First-principles data

RhPdO2 [R-3m], -3% uniaxial strain along [11-20], other dimensions held by HSE06 (remark: without LO-TO splitting) → highest zone-center phonon frequency 732 cm-1; vs observed: unstrained RhPdO2 (delafossite, R-3m): highest zone-centre phonon 664 cm⁻¹ (A1g, highest of Raman-active modes only, Raman scattering)